{"formula": "Bi2SeTe2", "case": "sheet, two layers, parallel, Te over Se", "xc": "r2SCAN meta-GGA", "theoretical VBM–CBM gap [eV]": 0.79}
{"formula": "Al4NiRhRu2", "sg": "No. 25", "xc": "r2SCAN meta-GGA", "unit-cell parameter a [Å]": 3.010, "length of lattice vector b [Å]": 4.133, "lattice parameter c [Å]": 8.299, "density [g cm⁻³]": 7.587, "average nearest-neighbor distance [Å]": 2.523, "average distance between Ru and its 8 nearest neighbours [Å]": 2.552}
{"formula": "AlNiCuTi", "sg": "No. 99", "xc": "PET-OMat-S (machine-learned potential)", "bulk modulus [GPa]": 134}
{"formula": "PbSiC2", "sg": "No. 186", "xc": "PBE+D3(BJ)", "harmonic average of the effective mass of holes over crystal directions [m0]": 0.261}
{"formula": "Sn3HfSe4S4", "sg": "No. 166", "case": "m/n superlattice, m = 2, n = 2", "xc": "MACE-MPA-0 (machine-learned potential)", "second-order elastic constant C44 [GPa]": 16.07, "Poisson's ratio νH in the Hill approximation": 0.243, "speed of sound (longitudinal, polycrystalline) [km s⁻¹]": 3.298, "aggregate shear-wave velocity VS [km s⁻¹]": 1.921, "elastic Debye temperature θD [K]": 214.1}
{"formula": "ZrSSe", "case": "2D sheet, 2L, θ = 180°, S atop Se", "xc": "PBE+D3(BJ)", "interlayer binding energy of the bilayer [J m-2]": 0.280}
{"formula": "Zn2SSe", "sg": "No. 156", "xc": "PET-MAD-S 1.6 (machine-learned potential)", "cell volume per atom [Å³ per atom]": 21.2}
{"formula": "Cd2MgCaCl8", "sg": "No. 10", "case": "m/n superlattice, m = 1, n = 1", "xc": "PBE+D3(BJ)", "E_f [eV per atom]": -1.73}
{"formula": "WRu2Co", "sg": "P-6m2", "xc": "DFT-LDA", "mean density of states in a window of roughly ±0.4 eV centred on EF [states/eV per atom]": 1.167, "DOS spin polarization near EF [%]": 0.13, "largest on-site spin moment [μ_B]": 0.898}
{"formula": "Ni2SeS", "sg": "No. 187", "case": "m/n superlattice, m = 3, n = 3", "xc": "PET-OMat-S (machine-learned potential)", "E_f [eV per atom]": -0.24}
{"formula": "CoIr", "sg": "R-3m", "case": "1 + 1 superlattice", "xc": "rSCAN", "remark": "not the ground state", "magnetic moment [μ_B/atom]": 1.29}
{"formula": "cubic perovskite strontium tin oxide", "experiment": "SrSnO3 (Pnma): optical gap = 3.88 eV (298 K, direct allowed transition, undoped, UV-visible absorption)", "xc": "r2SCAN meta-GGA", "theoretical VBM–CBM gap [eV]": 1.74}
{"formula": "tungsten(IV) selenide", "case": "2D sheet, bilayer, 180° twist, Se above a hollow site", "xc": "HSE06@PBE", "electron affinity χ [eV]": 3.29}
{"formula": "copper indium oxide", "sg": "No. 156", "xc": "MACE-MPA-0 (machine-learned potential)", "E_f [eV per atom]": -1.00}
{"formula": "HgCdTe2", "sg": "No. 156", "xc": "r2SCAN meta-GGA", "remark": "doubtful: it includes the strain energy of another functional's geometry", "E_f [eV per atom]": -0.37}
{"formula": "HfSTe", "sg": "No. 156", "xc": "DFT-LDA", "mean density of states in a window of roughly ±0.4 eV centred on EF [states/eV per atom]": 0.247}
{"formula": "gallium(II) selenide", "case": "2D sheet, bilayer, 180° twist, Se above a hollow site", "xc": "r²SCAN+D3(BJ)", "E_vac − E_VBM [eV]": 5.69}
{"formula": "Bi2Se3", "case": "sheet", "xc": "PBE+D3", "E_vac − E_VBM [eV]": 5.96}
{"formula": "BiCd4AsCl2", "sg": "No. 156", "case": "m/n superlattice, m = 1, n = 1", "xc": "PET-MAD-S 1.6 (machine-learned potential)", "bulk modulus [GPa]": 28}
{"formula": "TiZrN2", "sg": "No. 164", "case": "m/n superlattice, m = 2, n = 2", "xc": "PET-OMat-S (machine-learned potential)", "cell volume per atom [Å³ per atom]": 10.9}
{"formula": "ZrHfCl8", "sg": "No. 2", "case": "m/n superlattice, m = 2, n = 2", "xc": "vdW-DF-cx", "E_f [eV per atom]": -2.12}
{"formula": "CsLaHfZrO6", "sg": "Cm", "case": "1 + 1 superlattice", "xc": "GGA-PBE", "cell volume per atom [Å³ per atom]": 14.8}
{"formula": "BiSbSeTe2", "case": "2D sheet, 2L, θ = 180°, Te atop Bi", "xc": "PBE+D3", "remark": "doubtful", "electron affinity χ [eV]": 5.41}
{"formula": "tantalum(IV) sulfide", "case": "2D sheet, two stacked monolayers, same orientation, sulfur over hollow sites", "xc": "PBE+D3(BJ)", "mean density of states in a window of roughly ±0.2 eV centred on EF [states/eV per atom]": 0.738, "interlayer binding energy of the bilayer [J m-2]": 0.522}
{"formula": "molybdenum(IV) telluride", "case": "2D sheet, two stacked monolayers, same orientation, tellurium over hollow sites", "xc": "HSE06 hybrid DFT", "remark": "doubtful", "electron affinity χ [eV]": 3.65}
{"formula": "Ti2SeS", "sg": "Pmc21", "case": "1 + 1 superlattice", "xc": "DFT-LDA", "remark": "doubtful: the average over energy may be far from the value at the Fermi level itself, and can even change the other way", "mean density of states in a window of roughly ±0.4 eV centred on EF [states/eV per atom]": 0.594}
{"formula": "Zn3Mg3SSe5", "sg": "No. 8", "case": "m/n superlattice, m = 1, n = 1", "xc": "GGA-PBE", "harmonic average of the effective mass of holes over crystal directions [m0]": 0.363}
{"formula": "NiPtGe2", "sg": "No. 26", "xc": "GGA-PBE", "E_f [eV per atom]": -0.39}
{"formula": "SbTe4", "sg": "No. 124", "xc": "PET-OMat-S (machine-learned potential)", "cell volume per atom [Å³ per atom]": 34.1}
{"formula": "ReMoS2Te2", "sg": "No. 8", "xc": "rev-vdW-DF2", "E_f [eV per atom]": -0.33}
{"formula": "PtMnTeSe", "sg": "No. 51", "case": "m/n superlattice, m = 1, n = 1", "xc": "GGA-PBEsol", "remark": "not the ground state", "average distance between Se and its 6 nearest neighbours [Å]": 2.729}
{"formula": "Ta2Nb2S3Te3Se2", "sg": "No. 156", "xc": "vdW-DF", "mean density of states in a window of roughly ±0.4 eV centred on EF [states/eV per atom]": 0.755}